DFT results

Crystal  Space group  System  Functional  Result
FeNi<sub>3</sub>Ge<sub>4</sub>  Pm  double counting: fixed, bands: r2scan, kelvin: 600  r2SCAN+DMFT at 600 K with a fixed double counting  spectral weight on magnetic ions normalised to the total at the poorer edge of the DMFT energy gap, assigned 0 if there is no gap or a broad band sets it 0.00 %
Ti<sub>2</sub>GeN  P6<sub>3</sub>/mmc  -  PBEsol+DMFT at 600 K with a fixed double counting  spectral weight on magnetic ions normalised to the total at the poorer edge of the DMFT energy gap, assigned 0 if there is no gap or a broad band sets it 0.00 %
Pd6Cu7  P63/mmc  -  r2SCAN+DMFT at 600 K with a fixed double counting  spectral weight on magnetic ions normalised to the total at the poorer edge of the DMFT energy gap, assigned 0 if there is no gap or a broad band sets it 0.00 %
Mn<sub>2</sub>Pd<sub>3</sub>S<sub>6</sub>  R-3m  double counting: fixed, kelvin: 600  r2SCAN+DMFT at 600 K with a fixed double counting  spectral weight on magnetic ions normalised to the total at the poorer edge of the DMFT energy gap, assigned 0 if there is no gap or a broad band sets it 0.00 %
CoNi<sub>5</sub>  F-43m  double counting: fixed, bands: r2scan, kelvin: 600  r2SCAN+DMFT at 600 K with a fixed double counting  spectral weight on magnetic ions normalised to the total at the poorer edge of the DMFT energy gap, assigned 0 if there is no gap or a broad band sets it 0.00 %
K<sub>3</sub>MgHf<sub>2</sub>Ti<sub>2</sub>Te<sub>10</sub>  P-1  double counting: fixed, bands: r2scan, kelvin: 300  r2SCAN+DMFT at 300 K with a fixed double counting  spectral weight on magnetic ions normalised to the total at the poorer edge of the DMFT energy gap, assigned 0 if there is no gap or a broad band sets it 0.00 %
Nb2Fe  Cmmm  double counting: fixed, bands: pbesol, kelvin: 600  PBEsol+DMFT at 600 K with a fixed double counting  spectral weight on magnetic ions normalised to the total at the poorer edge of the DMFT energy gap, assigned 0 if there is no gap or a broad band sets it 0.00 %
MnBe<sub>3</sub>  R-3m  -  PBEsol+DMFT at 600 K with a fixed double counting  spectral weight on magnetic ions normalised to the total at the poorer edge of the DMFT energy gap, assigned 0 if there is no gap or a broad band sets it 0.00 %; DMFT lasting moment m averaged over the Mn sites 1.78 μ_B